Computed values

| formula | space group | method | remark | energy by which FM order is favored over the best competing order [meV per magnetic atom] |
|---|---|---|---|---|
| rhombohedral NiPdO3 | R3c, No. 161 | r²SCAN+U | - | -32 |
| rhombohedral CrZrV2O6 | R3, No. 146 | DFT (r2SCAN) | - | -45 |
| orthorhombic Re3CoOs | Pmma, No. 51 | DFT (r2SCAN) | the magnetic order is undecided | -58 |
| Cr2Ti2O7 | P-1 | r²SCAN+U | - | -14 |
| MnRuSn | Pnma | DFT (r2SCAN) | - | -53 |
| trigonal YMnAsO6 | P312, No. 149 | DFT (r2SCAN) | - | -4 |
| tetragonal TiNbO4 | I-4m2, No. 119 | DFT (r2SCAN) | the magnetic order is undecided | 6 |
| triclinic MnTiSiO5 | P-1, No. 2 | r²SCAN+U | - | -1 |